wurtzite GaN [P63mc], Fe on Ga's site next to interstitial H, charge 0, spin 2, about Cs symmetry, nucleus: Fe with 1 H at 1.87 Å and 3 N at 1.93 to 1.94 Å, part of the defect and with the most spin by r2SCAN on HSE06 geometries -> net spin on the atom (in its Voronoi cell) 3.472 electrons
decomposition of surface-bound CH2CHO to surface-bound CH2CO and hydrogen adatom on Ru(0001) by RPBE//rev-vdW-DF2 -> activation barrier from the adsorbed reactant 0.16 eV
β-Si3N4(0001) with 6.0 NH2 and 6.0 NH per nm², O atom (bonded to H and C; accepting an H bond from N, donating an H bond to O) of intact adsorbed hexafluoroacetylacetone (enol), coverage 0.67 per nm² by r2SCAN on r2SCAN+rVV10 geometries (remark: at best metastable, as a reacted form is lower) -> Bader charge of O (ground state) -1.24 e, Bader charge of O (with the core hole, counting its charge) -0.72 e, adsorbate's gain of Bader electrons with the core hole (which overstates the charge transfer) 0.21
amorphous In-Ga-Zn-O (In:Ga:Zn = 2:3:1), Ga atom (bonded to 5 O; 3.81 Å from the defect) at an O vacancy (charge 0; the missing O was bonded to 2 In and 1 Ga; nearest metals In at 2.2 Å, In at 2.3 Å, Ga at 2.9 Å, In at 3.0 Å and Zn at 3.4 Å) by LAK on r2SCAN geometries (remark: such values missed their lab check; a learned potential made the glass; it may ionize in a larger cell) -> quadrupole coupling C_Q of ⁷¹Ga 13.6 MHz
amorphous In-Ga-Zn-O (In:Ga:Zn = 2:2:1), Zn atom (bonded to 5 O at 2.02 to 2.24 Å), defect-free, melt-quenched sample 1 by HSE06 on r2SCAN geometries (remark: such values missed their lab check; a learned potential made the glass) -> quadrupole coupling C_Q of ⁶⁷Zn 10.5 MHz
aqueous cleavage of the Si-Si bond of Si(OH)3-SiH2BH3⁻ (a cluster model of boron-doped silicon) by F⁻, explicit solvation by 3 further H2O, 1 mol dm⁻³ etchant, by an associative mechanism by B3LYP-D4/C-PCM (remark: this method missed its lab check; continuum solvation is poor at so high a charge) -> Gibbs energy rise at 25 °C (between the two points that set ωB97M-V's barrier) 140.2 kJ/mol
gas-phase EI fragmentation WFCl2 + e⁻ → [WCl2]⁺ + F + 2e⁻ by r2SCAN-D4//ωB97X-D3(BJ) (remark: not checked against measurements) -> thermochemical threshold energy at 0 K 13.73 eV
the gas-phase dissociation Si(NMe2)3(OiPr) → Si(NMe2)2(OiPr) + NMe2 by B2GP-PLYP-D3(BJ)//ωB97X-D3(BJ) (remark: not checked against measurements) -> bond dissociation energy at 0 K 4.27 eV
Nb(CH3)2(a) → Nb(CH3)(a) + CH3(a) at the Si-terminated NbSi2(10-12) surface by rev-vdW-DF2 (remark: this method puts whole depositions too far uphill; a bond is so stretched that an adsorbate may be little more than its pieces) -> reaction energy (each species adsorbed separately) -0.41 eV
gas-phase dissociation Si(NMe2)3(OEt) → Si(NMe2)2(OEt) + NMe2 by B2GP-PLYP-D3(BJ)//ωB97X-D3(BJ) (remark: not checked against measurements) -> bond dissociation energy at 0 K 4.27 eV
polar orthorhombic (Pca21) ZrO2 with Y on 6.25% of the cation sites and compensating vacancies on 1.56% of the O sites, (001) film at -2% biaxial strain, one quasi-random Zr30Y2O63 cell, uniform polarization reversal with the polar and spacer layers swapping roles by r2SCAN (remark: not checked against measurements) -> switching barrier 36.8 meV per formula unit, energy of the reversed state relative to the start, with the dopants left in place 21.9 meV per formula unit, spontaneous polarization (half the charge switched along c) 51.9 μC/cm²
C–K pair (neutral atoms, isolated), lowest-energy state found, with respect to the isolated atoms by scalar-relativistic MP2 (remark: not checked against measurements) -> interaction energy (0.1 Å apart) 8559.1 eV, interaction energy (0.125 Å apart) 6024.8 eV, interaction energy (0.15 Å apart) 4465.3 eV, interaction energy (0.2 Å apart) 2683.7 eV, interaction energy (0.25 Å apart) 1714.8 eV, interaction energy (0.3 Å apart) 1141.8 eV
B4 Al0.75Sc0.25N with 8.33% P occupancy of the anion site, zero stress, one Al36Sc12P4N44 special quasirandom structure (SQS) by LDA (remark: the same calculation in r2SCAN+rVV10 missed its lab check) -> electromechanical coupling kt² 16.4 %
2H-WSe2 [P63/mmc], N on Se's site next to N on Se's site, 2H polytype, at the measured lattice, charge 0 by r2SCAN -> Bader charge of Se (one atom 4.9 Å from the defect's centre) -0.56 e
clean C54-TiSi2(001), C atom (in C3H9Pt; bonded to 3 H and Pt) of reacted Pt(MeCp)Me3 (split into C3H9Pt (on Si and Ti) and C6H7 (on Ti)), θ = 0.64 nm⁻² by PBEsol ΔSCF on r2SCAN+rVV10 geometries (remark: not checked against measurements; the thin slab distorts; the surface is metastable, as it has a lower form; other products may be lower) -> core-level C 1s binding-energy shift (relative to C bonded to 3 H and Pt in gaseous Pt(MeCp)Me3, after adding the adsorbate-free surface's work function) -1.74 eV
a-InGaZnO4 obtained at a quenching rate of 270 K ps⁻¹, O atom (neighbours Ga at 1.82 Å (which has 3 O), Zn at 1.95 Å (4 O), In at 2.18 Å (6 O); 2.9 Å from the defect) at interstitial H (charge -1; as H on metal; nearest metals Ga at 1.6 Å, Ga at 2.3 Å, In at 2.5 Å, Ga at 3.0 Å and Ga at 3.2 Å) by HSE06 ΔSCF on r2SCAN geometries (remark: not checked against measurements; a learned potential made the glass; usually not the lowest form at this charge; without the cell's charged background, about 0.2 eV higher per unit of positive charge) -> core-level O 1s binding-energy shift (relative to its element's mean in the defect-free film) -0.22 eV